{"formula": "Ba2AgSi", "case": "film with its surfaces parallel to the (11-20) planes, about 9 Å thick (on the ordered crystal's own axes), with Cu for the outermost Ag", "xc": "HSE06", "remark": "doubtful: the cells may be in different spin or electronic states, so their differences needn't come from the stated change", "CBM depth below vacuum [eV]": 2.21}
{"formula": "Mg2Zr2PdAuIn2", "sg": "P-4m2, no. 115", "xc": "PBEsol", "reflectance (589 nm) [%]": 46.05, "refractive index at 589 nm": 3.125, "optical constant k at λ = 589 nm": 2.481, "refractive index at 193 nm": 1.161, "optical constant k at λ = 193 nm": 2.506}
{"formula": "MgScAu4Al2", "sg": "R-3m", "case": "neutral Au-on-Sc antisite, 32-atom cell, from the pure elements", "xc": "HSE06", "remark": "doubtful: it includes the strain energy of another functional's geometry", "energy of formation [eV]": 2.18}
{"formula": "WCr2PtN", "sg": "P4/mmm", "case": "neutral Cr-on-W antisite, 40-atom cell, from the pure elements", "xc": "PBEsol", "energy of formation [eV]": -0.36}